## RuAl(110)/FE-Hf0.5Zr0.5O2(001) (Pca2_1)/RuAl(110) junction at zero bias (short circuit), 8 cation planes thick, ordered alloy, CsCl-type RuAl strained to fit the film, abrupt single-domain model, polarization counted from cubic fluorite, with 1/2 O removed and 1/2 N added for each outermost cation at its top interface, polarized away from the top interface, at the interface that the polarization points away from
r²SCAN+rVV10 results
remark: not checked against measurements
areal density of contacts from the film's Zr to the electrode's Al: 2.5 per nm²
shortest length of contacts from the film's Zr to the electrode's Al: 2.89 Å
mean length of contacts from the film's Zr to the electrode's Al: 2.98 Å
areal density of contacts from the film's Hf to the electrode's Al: 5.0 per nm²
shortest length of contacts from the film's Hf to the electrode's Al: 3.01 Å
mean length of contacts from the film's Hf to the electrode's Al: 3.22 Å